NaLiTaNbO6 in R3 was studied in GGA-PBEsol, where its volume equals 11.3 Å³ per atom.